Calculated properties

We ran PBEsol (partly with r2SCAN force constants) + T-matrix and Boltzmann transport on vanadium replacing Zn in ZnInGaO<sub>4</sub> (IGZO) in #160 (ordered host, 1×10²⁰ defects per cm³ in charge state +3, excluding free-carrier scattering) (remark: the same calculation in r2SCAN missed its lab check on dopants that give free carriers; the defect's scattering is probably a little low; the real, disordered material conducts heat much less well) and found that its average phonon-defect scattering rate at 0.5 THz due to force-constant changes only is 0.058 ns⁻¹ and its average phonon-defect scattering rate at 1 THz due to force-constant changes only is 1.4 ns⁻¹.

We ran r2SCAN + T-matrix and Boltzmann transport on Cu replacing C in 3C-carborundum (1 × 10²⁰ cm⁻³ defects in the +2 charge state, 1 unpaired electron each, excluding scattering by free carriers) (remark: this method missed its lab check on dopants that give free carriers; the defect's scattering is probably a little low; leaves out scattering by the defect's spin or reorientation; rough, as its electronic state depends on the k-points) and found that its average phonon-defect scattering rate at 2 THz due to force-constant changes only is 2.6 ns⁻¹, its average phonon-defect scattering rate at 3 THz due to force-constant changes only is 36 ns⁻¹, its average phonon-defect scattering rate at 4 THz due to force-constant changes only is 540 ns⁻¹, its average phonon-defect scattering rate at 6 THz due to force-constant changes only is 260 ns⁻¹, its average phonon-defect scattering rate at 8 THz due to force-constant changes only is 170 ns⁻¹ and its average phonon-defect scattering rate at 12 THz due to force-constant changes only is 130 ns⁻¹.